Calculated properties

1. clean (110) surface of NiAl, reaction H2 → H* + H*, slab cell with a surface area of 0.92 nm²: r²SCAN+rVV10 transition-state Bader charge of the reacting Ni atom -1.45 e
2. the reaction CH3CH2CH2* → CH3CHCH2* + H* on Si-terminated CoSi2(111): optB88-vdW//rev-vdW-DF2 (remark: the same calculation in rev-vdW-DF2 missed its lab check) transition-state energy relative to the adsorbed reactant 1.22 eV
3. gallium phosphide, defect pair of substitutional cadmium on the gallium site and the hydrogen interstitial, charge 0, C3v symmetry, local vibrational mode: the highest of 4, mainly a stretch of P-H: HSE06 at r²SCAN's lattice ω_harm (64-site cell, 1 k-point) 2598 1/cm
4. bare TiN (100) substrate, surface Ti atom (bonded to 5 N, and to N of the adsorbate; 0.1 Å below the adsorbate-free surface's top heavy atom) beside intact adsorbed trisilylamine, areal coverage of 0.86 per square nanometer: r²SCAN+rVV10 (remark: at best metastable, as a reacted form is lower) minimum Ti–N bond length 2.02 angstrom, d_max(Ti–N) 2.25 angstrom, Ti–N bond length to the adsorbate 2.41 angstrom
5. gas-phase dissociative electron attachment e⁻ + iPrOH → OiPr⁻ + H, parent molecule: isopropanol: CCSD(T)//ωB97X-D3(BJ) (remark: not checked against measurements) thermochemical threshold at 0 K 2.68 eV
6. unimolecular decomposition GeHF⁻ → F⁻ + GeH in vacuum: ωB97M-V//ωB97X-D3(BJ) (remark: not checked against measurements) 0 K dissociation energy 2.83 eV
7. MoSi2 (I4/mmm), Rh on Mo's site: r²SCAN (remark: not checked against measurements) formation energy relative to the most stable Rh site in the extreme Mo-rich limit, where a native defect has zero formation energy 2.04 eV, formation energy relative to the most stable Rh site in the extreme Si-rich limit, where a native defect has zero formation energy 0.00 eV, E_f − E_f,min for Rh sites at mid-range chemical potentials 0.00 eV
8. OH-terminated a-Al2O3 (rearranged) after substitution of Br for 3.6 OH per nm², A = 1.11 nm² per surface cell: r²SCAN+rVV10 (remark: a rebuilt layer, which a real surface needn't reach; one patch of a glass that a learned potential made) highest occupied energy level in the top half of the slab with respect to vacuum -7.23 eV, E_LUMO − E_vac for the upper half of the slab -3.07 eV
9. gas-phase dipolar dissociation e⁻ + Ru(NH3) → NH3⁺ + Ru⁻ + e⁻: CCSD(T)//ωB97X-D3(BJ) (remark: not checked against measurements; a ground state's spin is unsure; an atom's spin-orbit lowering may be too small) thermochemical threshold at 0 K 9.51 eV
10. one Ni atom on free-standing monolayer 1T-HfS2 with one S vacancy in the upper face, where it lands from above: r²SCAN+rVV10 (remark: this method missed its lab check) z − z_mid, with z_mid the mid-plane of the sheet 1.45 angstrom
11. 4H-silicon carbide, substitutional molybdenum on the silicon site, 4H, Si(k) site, neutral charge state, 2 unpaired electrons, defect concentration 1×10²⁰ cm⁻³, directionally averaged: HSE06 (partly with r²SCAN force constants) + T-matrix and Boltzmann transport (remark: the same calculation in r2SCAN missed its lab check; leaves out scattering by the defect's spin or reorientation; from a small supercell, whose images affect the defect strongly) lattice thermal conductivity reduction at 300 K 62 %, increase in thermal resistivity at 300 K 3.5 m K/kW
12. gaseous CrO⁻, sextet, anion of: chromium monoxide: r²SCAN-D4//ωB97X-D3(BJ) (remark: a ground state's spin is unsure) change in electronic energy from sextet to quartet 0.37 eV
13. amorphous InGaZnO4 of low density (4.75 g/cm³), O atom (bonded to 2 Ga and 1 Zn; 2.64 Å from the defect) at interstitial H (charge -1; as H on metal; nearest metals Zn at 1.7 Å, In at 2.2 Å, In at 2.2 Å, Ga at 2.9 Å and In at 3.3 Å): HSE06 on r²SCAN geometries (remark: such values missed their lab check; a learned potential made the glass; usually not the lowest form at this charge; includes a lasting rearrangement of the glass) ¹⁷O C_Q 5.25 MHz
14. pristine Ir(111), surface Ir atom (bonded to 9 Ir, and to Al of the adsorbate; level with the adsorbate-free surface's top heavy atom) beside intact adsorbed AlMeCl2, areal coverage of 0.98 per square nanometer: PBEsol ΔSCF on r²SCAN+rVV10 geometries (remark: its lab check passed, but had no case like this) Ir 4f7/2 core-level binding energy (CLBE, Fermi-level reference, aligned to one measured peak) 60.30 eV, Ir 4f7/2 BE shift from the substrate signal -0.51 eV
15. atomic nitrogen on the Si-terminated (011) face of RhSi with the MnP structure (lattice axes b < a < c), lateral cell area: 1.58 nm²: rev-vdW-DF2 (remark: not checked against measurements; the surface itself rearranges; lies above a mixture of thinner and denser layers in rev-vdW-DF2) adsorbate formation energy averaged over the layer, 2.5 nm⁻², with the chemical potential set by N2(g) 0.59 eV, adsorbate formation energy averaged over the layer, 5.1 nm⁻², with the chemical potential set by N2(g) 0.56 eV
16. HfO2 (Pca21), F on O's site, on the O site with 3 Hf neighbours at a mean 2.10 Å, net spin 1 μB at charge 0 and 0 μB at charge -1, in a metastable form at charge 0: r²SCAN (remark: one charge is never the lowest (negative U); from an extrapolated curve; such barriers missed their lab check, and real ones can be far lower) height of the crossing point above the initial-state minimum in the configuration coordinate diagram, electron capture at q = 0 0.10 eV, ΔEb for e⁻ capture (Marcus), initial charge state 0 0.11 eV